Task: estimate the PBEsol result for a (001)-oriented Sc$_3$SeS$_2$ surface (Immm, #71) (t$_{film}$ = 16.7 Å).
Answer: average DOS within approximately ±0.2 eV of the Fermi level 0.632 states/eV per atom

Q: What does HISS give for MnB$_4$ (Pnnm, #58)?
A: The calculated bandgap energy is 0.00 eV.

Q: What does HSE06 give for a neutral vacant In site (VIn) (site 4 of 4) in Al$_3$In$_4$P$_7$ (R3m, #160) (42-atom host supercell) (remark: doubtful: the moment doesn't fit the electron count, so bands are partly filled on this k-mesh)?
A: The calculated largest spacing between adjacent energy levels near the Fermi level is 0.754 eV, the calculated gap between the highest occupied and lowest unoccupied levels is 0.000 eV, the total spin magnetic moment of the cell is 0.500 μ_B and the maximum local spin moment is 0.347 μ_B.

Q: What does optB88-vdW give for a neutral Au vacancy in MgAuSb (I-4m2) (under -2% of biaxial strain in the (001) plane, 24-atom cell)?
A: The average DOS within approximately ±0.4 eV of the Fermi level is 0.181 states/eV per atom.

Task: estimate the MACE-MPA-0+D3(BJ) (machine-learned potential) result for a (010)-oriented Mg$_2$SiO$_4$ surface (Fddd, #70) (t$_{film}$ = 4.7 Å).
Answer: surface energy σ 0.98 J/m2

Q: What does r²SCAN give for Nb$_2$N$_3$ (Pnma, #62)?
A: The average DOS within approximately ±0.4 eV of the Fermi level is 0.267 states/eV per atom.

Task: estimate the PBEsol result for Ba$_2$SrNSb (P4/mmm, #123).
Answer: atomic volume 30.5 Å3/atom

Task: estimate the HSEsol result for a (010)-oriented Y$_6$P$_5$As surface (C2/m, #12) (t$_{film}$ = 6.0 Å) (remark: doubtful: it includes the strain energy of another functional's geometry).
Answer: surface energy σ 1.84 J/m2

Task: estimate the r2SCAN+rVV10 result for a (010)-oriented Ge$_2$Bi$_2$Se$_5$ surface (Cm, #8) (t$_{film}$ = 5.7 Å).
Answer: electron affinity 3.47 eV

Q: What does HSE06 give for N on the O site (NO) (site 5 of 6) in TiHf$_3$Sr$_4$O$_{12}$ (P-1, #2) (substitution level 1/24) (remark: doubtful: it includes the strain energy of another functional's geometry)?
A: The energy of substitution is 5.67 eV.

Task: estimate the HSE06 result for a neutral vacant Si site (VSi) in ordered Ge$_{0.2}$Si$_{0.8}$ (I4$_1$/a, #88) (in the silicon-rich limit, using a cell of 40 atoms) (remark: doubtful: it includes the strain energy of another functional's geometry).
Answer: defect formation enthalpy ΔH$_f$ 4.16 eV

Task: estimate the r2SCAN+rVV10 result for P on the Bi site (PBi) in BiNiLaBaO$_6$ (Cm, #8) (substitution level 1/4) (remark: doubtful: the cells may be in different spin or electronic states, so their differences needn't come from the stated change).
Answer: energy of substitution -5.10 eV

Task: estimate the SevenNet-l3i5 (machine-learned potential) result for Ir substituting for Rh in HfRhNi2 (P4/mmm) (1 in 8).
Answer: energy of substitution 0.20 eV

Q: What does PBEsol give for a (11-20)-oriented BiInTi$_4$N$_2$ surface (P-6m2, #187) (t$_{film}$ = 4.8 Å)?
A: The workfunction is 3.83 eV.

Task: estimate the LDA result for a neutral vacant Pt site (VPt) (site 5 of 5) in Pt$_5$SSe$_8$Te (P3m1, #156) (45-atom host supercell).
Answer: average DOS within approximately ±0.4 eV of the Fermi level 0.314 states/eV per atom

Task: estimate the MACE-MPA-0 (machine-learned potential) result for a neutral vacant Y site (VY) (site 3 of 3) in Y$_5$SiSe$_5$ (P-1, #2) (33-atom supercell, elemental reference states).
Answer: defect formation enthalpy ΔH$_f$ 3.76 eV